DFT results

formula & symmetry & system & method & D(E) averaged from about 0.4 eV below to about 0.4 eV above EF [states/eV per atom] \\
\hline
orthorhombic Mg14 Sb1 Sn1 & Amm2 & -1.2% biaxial strain parallel to (001) & AM05 & 0.415 \\